Ga2AlSb2P [Imm2] by LDA -> direction-averaged hole mass m_h (harmonic mean) 0.135 mₑ
Cd3Hg5O8 [P1] by rev-vdW-DF2 (remark: doubtful) -> direction-averaged hole mass m_h (harmonic mean) 1.402 mₑ
LaTiNO2 [I212121], +3% biaxial strain in the (001) plane, other dimensions held by GGA-PBEsol (remark: doubtful) -> direction-averaged hole mass m_h (harmonic mean) 1.003 mₑ
Sn2SSe [Pmc21] by LDA -> direction-averaged hole mass m_h (harmonic mean) 0.858 mₑ
thortveitite (Sc2Si2O7) [C2/m], at 7.5 GPa by HLE17 (remark: doubtful) -> direction-averaged hole mass m_h (harmonic mean) 3.495 mₑ
hexagonal SrNiO3 [P63/mmc], +1.5% uniaxial strain along [1-100] by HISS (remark: doubtful) -> direction-averaged hole mass m_h (harmonic mean) 1.925 mₑ
PbSb2O6 [Pmma] by r²SCAN -> direction-averaged hole mass m_h (harmonic mean) 1.221 mₑ
Ca2Ti2SnO8 [C2/m], -1.5% uniaxial strain along [001] by r²SCAN (remark: doubtful) -> direction-averaged hole mass m_h (harmonic mean) 2.495 mₑ